PET-OMAD-S (machine-learned potential) predicts that Zr4AuAg [P4/mmm, no. 123] has a G_VRH of 28.23 GPa, a Young's modulus (Voigt–Reuss–Hill average) of 77.93 GPa, a second-order elastic constant C11 of 143.6 GPa, a second-order elastic constant C12 of 71.81 GPa, a second-order elastic constant C13 of 107.8 GPa and a second-order elastic constant C33 of 121.9 GPa.
PET-OMat-S (machine-learned potential) predicts that Sr2PdAuZn2 [Pmc2_1, no. 26] has a G_VRH of 18.20 GPa, a Young's modulus (Voigt–Reuss–Hill average) of 48.54 GPa, a maximum zone-centre phonon frequency ω_max of the modelled cell of 147.3 cm⁻¹, an energy of mixing ΔE_mix (reference states: SrPdZn and SrAuZn, both in space group Pnma) of 6.743 meV per atom, a Poisson's ratio from the Hill-averaged bulk and shear moduli of 0.334 and a longitudinal wave velocity of the polycrystalline aggregate of 3.200 km s⁻¹.
DFT (PBEsol) predicts that ScNbO4 (scandium niobate) [C2/c, no. 15] has a G_VRH of 55.35 GPa, a Young's modulus (Voigt–Reuss–Hill average) of 149.2 GPa, a Poisson's ratio from the Hill-averaged bulk and shear moduli of 0.348, a longitudinal wave velocity of the polycrystalline aggregate of 6.769 km s⁻¹ and a polycrystalline shear wave velocity of 3.271 km s⁻¹.
DFT (PBEsol) predicts that ZrTiGe2Te2 [P4mm] has a G_VRH of 66.84 GPa, a Young's modulus (Voigt–Reuss–Hill average) of 163.9 GPa, a second-order elastic constant C11 of 166.7 GPa, a second-order elastic constant C12 of 71.28 GPa, a second-order elastic constant C13 of 67.26 GPa and a second-order elastic constant C33 of 154.4 GPa.
MACE-MPA-0 (machine-learned potential) gives Zn3HgS2Se2 [C2, no. 5] a G_VRH of 23.90 GPa, a Young's modulus (Voigt–Reuss–Hill average) of 62.95 GPa, a maximum zone-centre phonon frequency ω_max of the modelled cell of 276.6 cm⁻¹, an energy of mixing ΔE_mix (reference states: Hg2SSe and Zn2SSe, both in space group I-42d) of 11.14 meV per atom, a Poisson's ratio from the Hill-averaged bulk and shear moduli of 0.317 and a longitudinal wave velocity of the polycrystalline aggregate of 4.036 km s⁻¹.
MACE-MPA-0 (machine-learned potential) predicts that RhPd3Au5 [Imm2, no. 44] has a G_VRH of 40.89 GPa, a Young's modulus (Voigt–Reuss–Hill average) of 112.2 GPa, a maximum zone-centre phonon frequency ω_max of the modelled cell of 155.2 cm⁻¹, an energy of mixing ΔE_mix (reference states: RhPd8 and RhAu8, both in space group I4/mmm) of -44.32 meV per atom, a Poisson's ratio from the Hill-averaged bulk and shear moduli of 0.372 and a longitudinal wave velocity of the polycrystalline aggregate of 3.594 km s⁻¹.
MACE-MPA-0 (machine-learned potential) gives Sc6Cd5Si [Cmmm, no. 65] a G_VRH of 28.10 GPa, a Young's modulus (Voigt–Reuss–Hill average) of 73.56 GPa, a maximum zone-centre phonon frequency ω_max of the modelled cell of 260.3 cm⁻¹, a Poisson's ratio from the Hill-averaged bulk and shear moduli of 0.309, a longitudinal wave velocity of the polycrystalline aggregate of 4.282 km s⁻¹ and a polycrystalline shear wave velocity of 2.252 km s⁻¹.
MACE-MPA-0 (machine-learned potential) gives WNi2 [P6/mmm] a G_VRH of 98.17 GPa, a Young's modulus (Voigt–Reuss–Hill average) of 262.5 GPa, a second-order elastic constant C11 of 411.3 GPa, a second-order elastic constant C12 of 209.3 GPa, a second-order elastic constant C13 of 151.1 GPa and a second-order elastic constant C33 of 578.9 GPa.